{"compound": "luzonite Ga₀.₇₅Al₀.₂₅As", "system": "Li_Al defect, an ordered alloy", "method": "HSE06", "nearest-neighbor Li-As distance (charge state -1) [Å]": 2.41, "off-center distance of the Li dopant, charge state -1 [Å]": 0.05}